With r2SCAN meta-GGA, we obtain for AuMgBi (space group P3m1) an elastic stiffness coefficient c44 of -0.55 GPa.
Calculations on Au1 Ba1 Pt1 Zn2 (space group I4mm) with MACE-MPA-0 (machine-learned potential) yield an elastic stiffness coefficient c44 of 25.23 GPa, a VRH Poisson's ratio of 0.370, a polycrystalline longitudinal sound velocity of 3.034 km/s, a S-wave velocity of the polycrystalline material of 1.377 km/s and a θD^el of 163.4 K.
With PET-OMAD-S (machine-learned potential), we obtain for In7P2As4Sb (space group R3m) an elastic stiffness coefficient c44 of 22.03 GPa, a VRH Poisson's ratio of 0.302, an empirically estimated Vickers hardness of 3.699 GPa, a polycrystalline longitudinal sound velocity of 4.000 km/s, a S-wave velocity of the polycrystalline material of 2.129 km/s and a θD^el of 232.5 K.
With HISS, we obtain for C1 Sc1 Se1 Y1 (space group P-6m2) an elastic stiffness coefficient c44 of 81.21 GPa, a VRH Poisson's ratio of 0.222, a polycrystalline longitudinal sound velocity of 6.626 km/s, a S-wave velocity of the polycrystalline material of 3.960 km/s and a θD^el of 496.5 K.
Calculations on Ba1 Cu1 In1 Sn1 (space group R3m) with PET-OMat-S (machine-learned potential) yield an elastic stiffness coefficient c44 of 22.72 GPa, a VRH Poisson's ratio of 0.284, a polycrystalline longitudinal sound velocity of 3.215 km/s, a S-wave velocity of the polycrystalline material of 1.767 km/s and a θD^el of 189.4 K.
With PET-OMat-S (machine-learned potential), we obtain for Al2 Cu1 Ti1 (space group P4/mmm) an elastic stiffness coefficient c44 of 89.66 GPa, a VRH Poisson's ratio of 0.243, a polycrystalline longitudinal sound velocity of 6.676 km/s, a S-wave velocity of the polycrystalline material of 3.889 km/s and a θD^el of 524.3 K.
Calculations on La2AsTe (space group P4/mmm) with PET-OMAD-S (machine-learned potential) yield an elastic stiffness coefficient c44 of 3.12 GPa, a VRH Poisson's ratio of 0.381, a polycrystalline longitudinal sound velocity of 3.721 km/s, a S-wave velocity of the polycrystalline material of 1.632 km/s and a θD^el of 175.0 K.
With DFT-LDA, we obtain for NaGeSb (space group R3m) an elastic stiffness coefficient c44 of 12.84 GPa, a VRH Poisson's ratio of 0.272, a polycrystalline longitudinal sound velocity of 3.516 km/s, a S-wave velocity of the polycrystalline material of 1.968 km/s and a θD^el of 218.4 K.
With DFT (PBEsol), we obtain for ordered Zr0.5Ti0.5Cl3 (space group Fm-3m) (remark: not the ground state) an elastic stiffness coefficient c44 of 14.61 GPa, a highest Gamma-point phonon wavenumber of the calculated cell of 335.7 1/cm, a maximum atom-resolved spin moment of 1.009 Bohr magnetons, a VRH Poisson's ratio of 0.241, a polycrystalline longitudinal sound velocity of 5.436 km/s and a S-wave velocity of the polycrystalline material of 3.176 km/s.
Calculations on chalcopyrite NaPN2 (space group I-42d) with PET-OMAD-S (machine-learned potential) yield an elastic stiffness coefficient c44 of 116.4 GPa, a VRH Poisson's ratio of 0.236, a polycrystalline longitudinal sound velocity of 8.965 km/s, a S-wave velocity of the polycrystalline material of 5.267 km/s and a θD^el of 785.5 K.
With PET-MAD-S 1.6 (machine-learned potential), we obtain for In3GaSb2As2 (space group P3m1) an elastic stiffness coefficient c44 of 20.76 GPa, a VRH Poisson's ratio of 0.292, an empirically estimated Vickers hardness of 3.600 GPa, a polycrystalline longitudinal sound velocity of 3.824 km/s, a S-wave velocity of the polycrystalline material of 2.073 km/s and a θD^el of 221.1 K.
With HISS, we obtain for Bi12 O20 Sn1 (space group I23) an elastic stiffness coefficient c44 of 24.86 GPa, a VRH Poisson's ratio of 0.272, a polycrystalline longitudinal sound velocity of 3.438 km/s, a S-wave velocity of the polycrystalline material of 1.923 km/s and a θD^el of 252.0 K.
Calculations on Ti2MoPd (space group P4/mmm) with EAM (force field) yield an elastic stiffness coefficient c44 of 91.91 GPa, a VRH Poisson's ratio of 0.340, a polycrystalline longitudinal sound velocity of 5.599 km/s, a S-wave velocity of the polycrystalline material of 2.756 km/s and a θD^el of 360.7 K.
With DFT (PBEsol), we obtain for Au1 Cu1 In2 O4 (space group P-6m2) an elastic stiffness coefficient c44 of 16.96 GPa, a VRH Poisson's ratio of 0.379, a polycrystalline longitudinal sound velocity of 4.751 km/s, a S-wave velocity of the polycrystalline material of 2.095 km/s and a θD^el of 290.9 K.
With PET-MAD-S 1.6 (machine-learned potential), we obtain for N2 Sr1 Ti1 (space group R-3m) an elastic stiffness coefficient c44 of 126.8 GPa, a VRH Poisson's ratio of 0.208, a polycrystalline longitudinal sound velocity of 7.949 km/s, a S-wave velocity of the polycrystalline material of 4.828 km/s and a θD^el of 679.1 K.
With DFT (PBEsol), we obtain for zircon-type TiSiO4 an elastic stiffness coefficient c44 of 112.4 GPa, a highest Gamma-point phonon wavenumber of the calculated cell of 1017 1/cm, a VRH Poisson's ratio of 0.305, a polycrystalline longitudinal sound velocity of 9.752 km/s, a S-wave velocity of the polycrystalline material of 5.170 km/s and a θD^el of 806.8 K.